Within r2SCAN+rVV10, the reaction GeH2(g) + Cl* → GeH2Cl* (insertion in a surface bond) at a surface Si atom on Si(110):Cl (surface cell area 1.25 nm²) (remark: not checked against measurements; includes the strain of a crowded layer) is found to have an adsorption energy before reaction (negative if bound) of -0.46 eV and a product energy referenced to the separated reactants of -0.28 eV.